Calculated properties

NbCo$_2$Te$_3$ (space group P2$_1$/m), two-dimensional crystal, thickness 1 layer; rVV10; DOS near E$_F$ (about ±0.2 eV): 0.646 states/eV per atom; largest atomic spin magnetic moment: 1.307 μ_B
(1 1 0)-oriented Cr$_3$Si$_4$ surface (space group I4/mmm), 4.3-Å-thick slab; r2SCAN+rVV10; DOS near E$_F$ (about ±0.2 eV): 0.433 states/eV per atom; spin polarization around the Fermi energy: -12.75 %; largest atomic spin magnetic moment: 1.805 μ_B